First-principles data

monoclinic GaIn2PAs2 [No. 8], (001) plane strained biaxially by +2%, remaining dimensions unchanged by SevenNet-l3i5 (machine-learned potential) => strain energy per atom 8.133 meV atom⁻¹, average in-plane stress (tensile positive) 2.352 GPa
CoNi3Si4 [R3], +2% biaxial strain in the (0001) plane by PBEsol => electronic density of states near the Fermi level (within about 0.2 eV) 0.324 states/eV per atom